First-principles data

1. Au2La (space group Fd-3m): GGA-PBE total magnetic moment per atom 0.00 μB per atom